formula & space group & case & functional & remark & result \\
\hline
RbKAgP & P2$_{1}$/m & neutral vacancy on the potassium sublattice, periodic cell with 32 atoms & r2SCAN+D4 & - & total spin magnetic moment of the cell 1 Bohr magnetons; highest spin moment of any atom 0.110 Bohr magnetons \\
CsScS$_{2}$ & P6$_{3}$/mmc & (11-20) face, film 9.6 angstroms in thickness & GGA-PBEsol & - & ionization potential (IP) 3.96 eV \\
Nb & Im-3m & rhodium substitutional, 1/32 substitution & GGA-PBEsol & - & DOS near E$_{F}$ (about ±0.4 eV) 1.282 states/eV per atom \\
Al$_{3}$PAs$_{2}$ & P6$_{3}$mc & (10-10) face, film 3.4 angstroms in thickness & r²SCAN & - & E$_{surf}$ 0.64 J/m2 \\
Li$_{4}$Sr$_{3}$Ge$_{2}$N$_{6}$ & C2/m & neutral vacancy on the nitrogen sublattice (4-fold site), vs. pure elements, 45 atoms/cell & r2SCAN+D3(BJ)-ATM & - & E$_{f}$ 3.29 eV \\
Co$_{2}$AuS$_{4}$ & I4$_{1}$/amd & copper-for-gold substitution, 1/4 substitution & OFR2 & - & DOS near E$_{F}$ (about ±0.4 eV) 0.475 states/eV per atom \\
Pt3S3TeSe2 & Cm & - & rVV10 & - & theoretical electronic band gap 0.00 eV \\
Ba$_{2}$Pd$_{4}$Sn$_{3}$Bi & P-4m2 & magnesium-for-tin substitution (4-fold site), 1/9 substitution & BEEF-vdW & - & DOS near E$_{F}$ (about ±0.4 eV) 0.536 states/eV per atom \\
Zr$_{2}$Pt$_{3}$Se$_{10}$ & C2/m & 2D form, 1 ML & r2SCAN+rVV10 & - & ionization potential (IP) 5.60 eV \\
Ti4HF7 & P-43m & - & GGA-PBEsol & - & volume per atom 10.7 Å³/atom \\
Pb$_{3}$SnS$_{4}$ & C2/m & (010) face, film 4.1 angstroms in thickness & HSE & - & theoretical lowest direct bandgap 2.345 eV \\
YCu4Ga6 & P-6m2 & Ge substituting for Ga (12-fold site), 1 in 18 & GGA-PBEsol & - & DOS near E$_{F}$ (about ±0.4 eV) 0.322 states/eV per atom \\
Heusler ScPd$_{2}$In & Fm-3m & gold-for-palladium substitution, 1/16 substitution & optB88-vdW & doubtful: it includes the strain energy of another functional's geometry & substitution energy E$_{sub}$ 0.41 eV \\
stannite-type Cu$_{2}$HgSnSe$_{4}$ & - & chromium-for-copper substitution, 1/8 substitution & r²SCAN & - & lattice parameter a 5.890 Å; lattice parameter c 11.56 Å; average distance from the impurity site to the 4 nearest atoms 2.534 Å; lattice volume change on a per-atom basis 1.490 % \\
AmI$_{2}$ & P2$_{1}$/c & (001) face, film 15.2 angstroms in thickness & GGA-PBEsol & - & nearest-neighbor distance averaged over all atoms 3.123 Å; film thickness t from the outermost nuclear positions 14.67 Å; minimum interatomic distance 3.010 Å \\
CaLaSi2 & - & (001) film, about 13 Å thick (on the ordered crystal's own axes) & HSE & - & DOS near E$_{F}$ (about ±0.2 eV) 0.361 states/eV per atom \\
BaSr$_{5}$S$_{3}$I$_{6}$ & Cm & - & TM & doubtful: it includes the strain energy of another functional's geometry & ΔE$_{mix}$ vs. R-3m Sr$_{2}$SI$_{2}$ and R-3m Ba$_{2}$SI$_{2}$ 3.428 meV atom⁻¹ \\
InAlAs$_{2}$ & Amm2 & - & r²SCAN & - & DOS near E$_{F}$ (about ±0.4 eV) 0.307 states/eV per atom \\
Hf2Zr2VSe10 & C2/m & sheet, 1 layer & r2SCAN+D3(BJ) & - & DOS near E$_{F}$ (about ±0.2 eV) 0.160 states/eV per atom; electron spin polarization in an energy window around E$_{F}$ 58.17 %; highest spin moment of any atom 1.344 Bohr magnetons \\
Zr$_{2}$AuAl$_{2}$ & C2/m & silver-for-gold substitution, 1/6 substitution & r²SCAN & - & DOS near E$_{F}$ (about ±0.4 eV) 0.565 states/eV per atom \\
ZrTi3Se8 & - & Sn substituting for Ti in a sheet, 1 in 9 & r²SCAN & - & lattice parameter a 7.311 Å; vertical height h between the lowest and highest atoms 3.179 Å; average distance from the impurity site to the 6 nearest atoms 2.703 Å; ΔA$_{atom}$/A$_{atom}$ 1.537 % \\
Ta$_{2}$V$_{3}$Mo & R-3m & - & PET-OMAD-S (machine-learned potential) & - & volume per atom 15.1 Å³/atom \\
TiGa$_{2}$F$_{8}$ & C2/m & - & r²SCAN & - & m$_{h}$* (harmonic average over directions) 1.256 m_e \\
MgCd$_{5}$S$_{2}$Se$_{4}$ & R3 & phosphorus-for-selenium substitution (next to 3 Cd and 1 Mg), 1/8 substitution & vdW-DF2 & - & total spin magnetic moment of the cell 0.996 Bohr magnetons; highest spin moment of any atom 0.247 Bohr magnetons \\
Al$_{2}$SiTe & I-42d & (110) face, film 18.9 angstroms in thickness & r²SCAN & - & ionization potential (IP) 5.13 eV \\
Al$_{2}$CS & I-42d & - & r²SCAN & - & theoretical largest E$_{g}$ near the Fermi energy 2.074 eV; theoretical ε(lowest unoccupied) − ε(highest occupied) 2.074 eV \\
Cs$_{2}$KCrBr$_{6}$ & Fm-3m & neutral fluorine in an interstitial position, vs. pure elements, 30 atoms/cell & r²SCAN & - & E$_{f}$ -1.48 eV \\
Ga2SeS & R3m & neutral Ga-on-S antisite, 28-atom cell, from the pure elements & rev-vdW-DF2 & - & E$_{f}$ 3.19 eV \\
Co4CuSe8 & F-43m & (001) surface, 9.8 Å film & r2SCAN+rVV10 & doubtful: it includes the strain energy of another functional's geometry & E$_{surf}$ 0.63 J/m2 \\
Ta2TiSiC4 & P3m1 & W substituting for Ta (site 1 of 2), 1 in 8 & HSE & doubtful: the cell isn't fully relaxed & substitution energy E$_{sub}$ 1.51 eV \\
BaYIn2 & P4/mmm & La substituting for Ba, 1 in 8 & r2SCAN+SOC & - & substitution energy E$_{sub}$ 0.14 eV \\
MnB$_{2}$ & P6/mmm & gallium-for-manganese substitution, 1/8 substitution & HISS & not the ground state & DOS near E$_{F}$ (about ±0.4 eV) 0.203 states/eV per atom; electron spin polarization in an energy window around E$_{F}$ 52.27 %; total spin magnetic moment of the cell 24.75 Bohr magnetons; highest spin moment of any atom 3.611 Bohr magnetons \\